Computed values

chalcopyrite copper gallium telluride / HSE06+D3 / computed bandgap energy 1.58 eV [measured: band gap = 1.2 eV (chalcopyrite, 300 K)]
BaSb2O(BO3)2 (P6_3/m) / HSE06 / computed bandgap energy 3.81 eV
Zr6O11 (Pmm2) / HSE06 / computed bandgap energy 1.16 eV
Na2Te2O5 (sodium ditellurite) (C2/c), start: r²SCAN / GW (G₀W₀@r2SCAN) / computed bandgap energy 4.98 eV